La2WO6 [Pmn21], C on O's site, site 4b at 0.24 0.8 0.23 by HSE => transition level above valence band (+4/+3) 2.91 eV, transition level below conduction band (+4/+3) 1.42 eV, transition level above valence band (0/-2) 3.13 eV, transition level below conduction band (0/-2) 1.21 eV
Ga2SbAs [I-42d], neutral Ga vacancy, Ga-rich by r²SCAN+rVV10 => defect formation energy 2.65 eV